Calculations on IKO3 (Cc, #9) with r2SCAN+rVV10 yield a bulk modulus of 32 GPa.